With DFT-r2SCAN, we obtain for the (411) face of tetragonal Al₂BFe₅ (No. 140) a γ_surf of 1.8 J/m^2. With DFT-r2SCAN, we obtain for the (100) surface of NaSrBP2O8 (Cc) a γ_surf of 0.6 J/m^2. Calculations on the (013) face of orthorhombic Cd₂In₉Na₃ (No. 71) with r²SCAN+rVV10 yield a γ_surf of 0.6 J/m^2. Calculations on the (101) face of tetragonal CdCu₂O₄ (No. 88) with r²SCAN+U+rVV10 (remark: may be polar) yield a γ_surf of 1.8 J/m^2. Calculations on the (103) face of orthorhombic PS₂Sc₃ (No. 71) with DFT-r2SCAN yield a γ_surf of 0.7 J/m^2. Calculations on the (121) face of olivine-type Mg₂Se₄Si with DFT-r2SCAN yield a γ_surf of 0.4 J/m^2. With DFT-r2SCAN, we obtain for the (100) face of orthorhombic Ag₄Ga₄Sr₃ (No. 71) a γ_surf of 0.7 J/m^2. With DFT-r2SCAN, we obtain for the (311) face of monoclinic Rh₂Th₅ (No. 15) a γ_surf of 1.3 J/m^2. With DFT-r2SCAN, we obtain for the (11-1) surface of K3LiIrO4 (C2/c) a γ_surf of 0.4 J/m^2. Calculations on the (301) face of tetragonal O₄PtSn (No. 109) with DFT-r2SCAN (remark: may be polar) yield a γ_surf of 1.8 J/m^2. Calculations on the (101̄1) face of rhombohedral AlFe₃Ga (No. 166) with DFT-r2SCAN yield a γ_surf of 1.8 J/m^2. With DFT-r2SCAN, we obtain for the (010) face of orthorhombic Ge₂Sc (No. 65) (remark: perhaps lowered by a distortion) a γ_surf of 0.5 J/m^2. Calculations on the (114) face of tetragonal LuP₃Pt₇Sr₂ (No. 119) with DFT-r2SCAN yield a γ_surf of 1.2 J/m^2. With DFT-r2SCAN, we obtain for the (103) surface of PrGeSi (Imma) a γ_surf of 0.7 J/m^2. Calculations on the (101̄7) face of ilmenite-type CaO₃Sn with DFT-r2SCAN yield a γ_surf of 1.1 J/m^2. Calculations on the (0001) face of trigonal CsK₂O₈P₂Sc (No. 164) with DFT-r2SCAN yield a γ_surf of 0.3 J/m^2.